Task: estimate the r2SCAN result for KZr₂N₃ (I4/mmm, No. 139).
Answer: crystallographic density D_x 4.63 g/cm³, ΔE vs. competing phases 8 meV per atom and E_coh 5.98 eV atom⁻¹

Q: What does r2SCAN+rVV10 give for Lu₂Pd (I4/mmm, No. 139)?
A: The crystallographic density D_x is 11.18 g/cm³, the E_coh is 5.12 eV atom⁻¹ and the electronic DOS g(E_F) is 0.46 per eV per atom.

Task: estimate the r2SCAN result for Gd₈V₇O₂₄ (P1̄, No. 2).
Answer: crystallographic density D_x 7.32 g/cm³ and ΔE vs. competing phases 27 meV per atom

Task: estimate the r2SCAN result for Tl₄In₂Cr₃HfTi₂Se₁₆ (P1̄, No. 2).
Answer: crystallographic density D_x 5.93 g/cm³, ΔE vs. competing phases 49 meV per atom, E_coh 3.73 eV atom⁻¹ and electronic DOS g(E_F) 0.30 per eV per atom

Task: estimate the r2SCAN result for CsTeOF5 (P1).
Answer: crystallographic density D_x 4.22 g/cm³, ΔE vs. competing phases -5 meV per atom and E_coh 3.55 eV atom⁻¹

Q: What does r2SCAN give for YAl₃N₄ (Pmc2₁, No. 26)?
A: The crystallographic density D_x is 3.92 g/cm³, the ΔE vs. competing phases is 137 meV per atom and the E_coh is 5.83 eV atom⁻¹.

Task: estimate the r2SCAN result for CaMo₄Ru₄₅Os₆ (P6̄m2, No. 187).
Answer: crystallographic density D_x 13.11 g/cm³, ΔE vs. competing phases 49 meV per atom, E_coh 6.34 eV atom⁻¹ and electronic DOS g(E_F) 0.79 per eV per atom

Task: estimate the r2SCAN result for MgMo₆S₈ (P1, No. 1).
Answer: crystallographic density D_x 5.11 g/cm³, ΔE vs. competing phases 10 meV per atom, E_coh 4.85 eV atom⁻¹ and electronic DOS g(E_F) 0.54 per eV per atom

Task: estimate the r2SCAN result for Al₃GeSe₂ (P31m, No. 157).
Answer: crystallographic density D_x 3.53 g/cm³, ΔE vs. competing phases 111 meV per atom, E_coh 3.77 eV atom⁻¹ and electronic DOS g(E_F) 0.14 per eV per atom

Q: What does r2SCAN+rVV10 give for BiB3S6 (Pa-3)?
A: The crystallographic density D_x is 4.13 g/cm³, the ΔE vs. competing phases is 15 meV per atom and the E_coh is 4.43 eV atom⁻¹.

Q: What does r2SCAN give for LuScPd (I4₁22, No. 98)?
A: The crystallographic density D_x is 8.49 g/cm³, the ΔE vs. competing phases is 10 meV per atom, the E_coh is 4.81 eV atom⁻¹ and the electronic DOS g(E_F) is 0.59 per eV per atom.

Q: What does r2SCAN+rVV10 give for francium oxide (Fd3̄m, No. 227)?
A: The crystallographic density D_x is 7.44 g/cm³ and the ΔE vs. competing phases is -178 meV per atom.

Q: What does r2SCAN give for BeSn(BO₃)₂ (R3̄, No. 148)?
A: The crystallographic density D_x is 4.81 g/cm³, the ΔE vs. competing phases is 163 meV per atom and the E_coh is 5.94 eV atom⁻¹.

Task: estimate the r2SCAN result for Yb₂ScTaO₆ (R3, No. 146).
Answer: crystallographic density D_x 8.53 g/cm³, ΔE vs. competing phases 72 meV per atom and E_coh 6.73 eV atom⁻¹

Task: estimate the r2SCAN result for CaCu₃ (R3̄m, No. 166).
Answer: crystallographic density D_x 6.06 g/cm³, ΔE vs. competing phases 11 meV per atom, E_coh 3.54 eV atom⁻¹ and electronic DOS g(E_F) 0.37 per eV per atom

Q: What does r2SCAN+rVV10 give for Th₃Ni₃Sb₄ (I4̄3d, No. 220)?
A: The crystallographic density D_x is 10.28 g/cm³, the ΔE vs. competing phases is -190 meV per atom and the E_coh is 5.51 eV atom⁻¹.

Q: What does r2SCAN+rVV10 give for V₂P₄S₁₃ (P1̄, No. 2)?
A: The crystallographic density D_x is 2.41 g/cm³, the ΔE vs. competing phases is -14 meV per atom and the E_coh is 3.89 eV atom⁻¹.

Task: estimate the r2SCAN result for SmTa26BC26 (P-3m1).
Answer: crystallographic density D_x 14.07 g/cm³, ΔE vs. competing phases 28 meV per atom and electronic DOS g(E_F) 0.30 per eV per atom

Task: estimate the r2SCAN+rVV10 result for Bi₁₆O₇SF₃₂ (P1, No. 1).
Answer: crystallographic density D_x 8.62 g/cm³, ΔE vs. competing phases 25 meV per atom and E_coh 3.99 eV atom⁻¹

Task: estimate the r2SCAN result for LaHg₂Ga₃ (Cmcm, No. 63).
Answer: crystallographic density D_x 9.50 g/cm³, ΔE vs. competing phases 67 meV per atom, E_coh 2.62 eV atom⁻¹ and electronic DOS g(E_F) 0.35 per eV per atom

Task: estimate the r2SCAN result for Rb₆Al₃H₄F₁₁ (Pmmm, No. 47).
Answer: crystallographic density D_x 3.10 g/cm³, ΔE vs. competing phases 17 meV per atom and E_coh 4.08 eV atom⁻¹

Task: estimate the r2SCAN result for Ca2TaN3 (C2/c).
Answer: crystallographic density D_x 5.32 g/cm³, ΔE vs. competing phases 81 meV per atom and E_coh 5.81 eV atom⁻¹

Task: estimate the r2SCAN+rVV10 result for Zn5O2(PO4)2 (I-42d).
Answer: crystallographic density D_x 4.28 g/cm³, ΔE vs. competing phases 62 meV per atom and E_coh 4.55 eV atom⁻¹

Q: What does r2SCAN+rVV10 give for Cu₃Be₂Ga₃Te₈ (P4̄, No. 81)?
A: The crystallographic density D_x is 5.80 g/cm³, the ΔE vs. competing phases is 14 meV per atom and the E_coh is 3.42 eV atom⁻¹.

Q: What does r2SCAN give for Zr₃Zn₃N (Fd3̄m, No. 227)?
A: The crystallographic density D_x is 7.29 g/cm³, the ΔE vs. competing phases is -23 meV per atom, the E_coh is 4.60 eV atom⁻¹ and the electronic DOS g(E_F) is 0.54 per eV per atom.

Task: estimate the r2SCAN result for RuIr (R3̄m, No. 166).
Answer: crystallographic density D_x 17.56 g/cm³, ΔE vs. competing phases 29 meV per atom, E_coh 6.73 eV atom⁻¹ and electronic DOS g(E_F) 0.85 per eV per atom

Task: estimate the r2SCAN result for Rb3HfSbO6 (R-3c).
Answer: crystallographic density D_x 5.53 g/cm³ and E_coh 4.79 eV atom⁻¹

Q: What does r2SCAN give for Y₅ON₄ (I4/m, No. 87)?
A: The crystallographic density D_x is 5.93 g/cm³, the ΔE vs. competing phases is 0 meV per atom, the E_coh is 6.51 eV atom⁻¹ and the electronic DOS g(E_F) is 0.14 per eV per atom.

Q: What does r2SCAN+rVV10 give for Sc₃Sb₂Te (Immm, No. 71)?
A: The crystallographic density D_x is 5.57 g/cm³, the ΔE vs. competing phases is 14 meV per atom, the E_coh is 4.68 eV atom⁻¹ and the electronic DOS g(E_F) is 0.37 per eV per atom.

Task: estimate the r2SCAN result for thortveitite-type indium germanate (C2/m, No. 12).
Answer: crystallographic density D_x 5.66 g/cm³, ΔE vs. competing phases -5 meV per atom and E_coh 4.79 eV atom⁻¹

Task: estimate the r2SCAN result for ordered MgTe₀.₅Se₀.₅ (I4̄2d, No. 122).
Answer: crystallographic density D_x 3.55 g/cm³, ΔE vs. competing phases 14 meV per atom and E_coh 3.31 eV atom⁻¹

Task: estimate the r2SCAN result for BaTi₁₅C₁₂O₆ (C2/m, No. 12).
Answer: crystallographic density D_x 4.58 g/cm³, ΔE vs. competing phases 166 meV per atom, E_coh 6.84 eV atom⁻¹ and electronic DOS g(E_F) 0.20 per eV per atom